Simulation summary

Within DFT (PBE), the MoW(001) surface [Imma, orthorhombic] (t_film = 4.4 Å) is found to have a density of states within about 0.2 eV of the Fermi energy of 0.833 states/eV per atom.

the Cu2As(001) surface [P4/nmm, tetragonal] (t_film = 17.8 Å) was studied in PBEsol+D3(BJ) (remark: doubtful: it includes the strain energy of another functional's geometry), where its specific surface energy equals 1.5 J m⁻².

Within DFT (PBEsol), the Nb3Ta(110) surface [Fm-3m, cubic] (t_film = 9.4 Å) (remark: doubtful: it includes the strain energy of another functional's geometry) is found to have a specific surface energy of 2.4 J m⁻².

Within DFT-LDA, the point defect v_Ge^{0} in 2H-SiGe (36-atom host supercell) is found to have a calculated energy of the lowest unoccupied state relative to the highest occupied state of 0.000 eV.

The point defect v_Te^{0} in PdTe2 [Pa-3, cubic] (supercell of 24 atoms, under tellurium-rich conditions) was studied in DFT (r2SCAN) (remark: doubtful: it includes the strain energy of another functional's geometry), where its E_form equals 1.4 eV.

Within SevenNet-l3i5 (machine-learned potential), Ge13Si [R3m, rhombohedral] is found to have an E_form of 0.0 eV/atom.

the GaW4S8(001) surface [F-43m, cubic] (t_film = 9.8 Å) was studied in DFT (PBE), where its mean nearest-neighbour distance equals 2.335 Å, its film thickness (nucleus to nucleus) equals 7.663 Å and its minimum interatomic distance equals 2.292 Å.

Within DFT (PBE), a neutral C vacancy in Ti2CN [P4/mmm] (32-atom cell, from the pure elements) is found to have an E_form of 0.7 eV.

Within PET-OMAD-S (machine-learned potential), the fluorite-type In2Pt(111) surface (t_film = 14.7 Å) is found to have a specific surface energy of 0.8 J m⁻².

the GeSiO4(010) surface [Cmmm, orthorhombic] (t_film = 9.2 Å) was studied in MACE-MPA-0 (machine-learned potential), where its specific surface energy equals 1.1 J m⁻².

Within PBE+D3(BJ), a 2D sheet of Sb4Se3Te3 [Pm, monoclinic] (thickness 1 layer) is found to have an electron affinity (EA) of 4.2 eV.

Within MACE-MPA-0 (machine-learned potential), TiHfN2 [Pmmn, orthorhombic] is found to have a G_Hill of 163.5 GPa, an isotropic Young's modulus in the Voigt–Reuss–Hill (VRH) scheme of 409.1 GPa, a VRH Poisson's ratio of 0.251, an isotropic aggregate VP of 7.027 km/s, a transverse elastic wave velocity in the polycrystal of 4.051 km/s and a Debye temperature from elastic constants of 609.6 K.